[optB88-vdW on rev-vdW-DF2 geometries] clean Cu(111) single-crystal surface, ordered monolayer of the carboxylic acid C13H10O2 (R-COOH → RCOO* + ½ H2, R = biphenyl-4-yl), Γ = 5.21 molecules nm⁻², 2/cell (remark: not checked against measurements; noisy by about 0.05 eV): work function of the uncoated surface = 5.09 eV